Simulation summary

formula; space group; system; functional; remark; critical defect density nc for a 10% loss of lattice thermal conductivity (LTC) at 300 K [per cm³]; critical defect density nc for a 50% loss of lattice thermal conductivity (LTC) at 300 K [per cm³]
zinc-blende GaAs; F-43m; Hf on Ga's site, neutral, 1 unpaired electron; HSE06 (partly with r²SCAN force constants) + T-matrix and Boltzmann transport; "the same calculation in r2SCAN missed its lab check; leaves out scattering by the defect's spin or reorientation; from a small supercell, whose images affect the defect strongly; the force constants are rough"; 4.6e+18; 9.2e+19